First-principles data

Task: estimate the PBEsol result for Vac_{Au}× (8-fold site) in Au₈Ga₂Sb [P1̄] (33-atom cell, from the pure elements).
Answer: formation energy 0.32 eV